Computed values

Q: What does r2SCAN give for Cr2IrC (space group P63/mmc)?
A: The reflectivity at 450 nm is 66 %, the reflectivity at 550 nm is 66 %, the reflectivity at 633 nm is 64 % and the reflectivity at 650 nm is 64 %.

Q: What does r2SCAN give for monoclinic MgAuZn₃ (space group #11)?
A: The reflectivity at 450 nm is 73 %, the reflectivity at 550 nm is 78 %, the reflectivity at 633 nm is 77 % and the reflectivity at 650 nm is 77 %.

Task: estimate the r2SCAN+U+rVV10 result for tetragonal Cs₂CrCl₄ (space group #139).
Answer: reflectivity at 450 nm 7 %, reflectivity at 550 nm 5 %, reflectivity at 633 nm 4 % and reflectivity at 650 nm 4 %

Q: What does r2SCAN give for ZrNb2Sb (space group Cmcm)?
A: The reflectivity at 450 nm is 51 %, the reflectivity at 550 nm is 50 %, the reflectivity at 633 nm is 53 % and the reflectivity at 650 nm is 54 %.

Q: What does r2SCAN give for Ti3ReRh2 (space group P4/mmm)?
A: The reflectivity at 450 nm is 53 %, the reflectivity at 550 nm is 57 %, the reflectivity at 633 nm is 55 % and the reflectivity at 650 nm is 55 %.

Q: What does r2SCAN give for tetragonal Hf₃RhZn₂ (space group #123)?
A: The reflectivity at 450 nm is 51 %, the reflectivity at 550 nm is 58 %, the reflectivity at 633 nm is 61 % and the reflectivity at 650 nm is 62 %.

Task: estimate the r2SCAN result for tetragonal CoRh₂ (space group #129).
Answer: reflectivity at 450 nm 72 %, reflectivity at 550 nm 76 %, reflectivity at 633 nm 77 % and reflectivity at 650 nm 77 %

Task: estimate the r2SCAN result for tetragonal HfTiRh (space group #107).
Answer: reflectivity at 450 nm 55 %, reflectivity at 550 nm 63 %, reflectivity at 633 nm 58 % and reflectivity at 650 nm 58 %

Task: estimate the r2SCAN result for Ba2AuZn4Al3 (space group P-4m2).
Answer: reflectivity at 450 nm 52 %, reflectivity at 550 nm 58 %, reflectivity at 633 nm 63 % and reflectivity at 650 nm 63 %

Q: What does r2SCAN+rVV10 give for monoclinic Y₆BiSb₃Se₂ (space group #12)?
A: The reflectivity at 450 nm is 35 %, the reflectivity at 550 nm is 35 %, the reflectivity at 633 nm is 31 % and the reflectivity at 650 nm is 31 %.

Task: estimate the r2SCAN result for YAu3 (space group P63/mmc).
Answer: reflectivity at 450 nm 41 %, reflectivity at 550 nm 61 %, reflectivity at 633 nm 73 % and reflectivity at 650 nm 74 %

Q: What does r2SCAN give for orthorhombic Ca₄RhZn₃ (space group #25)?
A: The reflectivity at 450 nm is 55 %, the reflectivity at 550 nm is 61 %, the reflectivity at 633 nm is 65 % and the reflectivity at 650 nm is 65 %.

Q: What does r2SCAN give for La3Ga8 (space group Immm)?
A: The reflectivity at 450 nm is 54 %, the reflectivity at 550 nm is 56 %, the reflectivity at 633 nm is 57 % and the reflectivity at 650 nm is 57 %.

Q: What does r2SCAN give for monoclinic Ca₈PdIn₂ (space group #12)?
A: The reflectivity at 450 nm is 51 %, the reflectivity at 550 nm is 55 %, the reflectivity at 633 nm is 59 % and the reflectivity at 650 nm is 60 %.

Q: What does r2SCAN give for monoclinic Ag₅Al₂ (space group #12)?
A: The reflectivity at 450 nm is 64 %, the reflectivity at 550 nm is 68 %, the reflectivity at 633 nm is 69 % and the reflectivity at 650 nm is 70 %.

Task: estimate the r2SCAN result for rhombohedral Tm₃Pt₄ (space group #148).
Answer: reflectivity at 450 nm 49 %, reflectivity at 550 nm 56 %, reflectivity at 633 nm 55 % and reflectivity at 650 nm 56 %